Q: What does r2SCAN+rVV10 give for the reaction B(C2H5)3(g) → B(C2H5)2* + C2H5* (dissociative adsorption; B(C2H5)2 goes to the N atom and C2H5 to the Ga atom) at two bonded surface atoms (bare Ga and bare N) on pristine GaN(11-20) (computational cell spanning 1.14 nm^2)?
A: The new B-N bond length in the product is 1.45 Å and the new C-Ga bond length in the product is 1.98 Å.